Simulation summary

Q: What does DFT (LDA) give for In_Sn in SnAg6Sb in P4/mmm (1 of 4 replaced)?
A: The density of states N(E) averaged over approximately EF ± 0.4 eV is 0.292 states/eV per atom.